optB88-vdW//rev-vdW-DF2 predicts that the TiCl adsorbate on the Al termination of Al₃Ti(110) with an existing Al(CH₃) adlayer (5.7 Al(CH₃) nm⁻²) (surface cell area 1.4 nm²) (remark: the same calculation in rev-vdW-DF2 missed its lab check on clean surfaces; the layer has a lower arrangement that the search missed; the search may have missed a lower arrangement of the layer) has a ΔEf (vs. Ti(s), HCl(g), H₂(g)) of -2.12 eV and a change in adsorbate binding energy from the clean surface (positive = weakened, negative = strengthened) of -0.50 eV.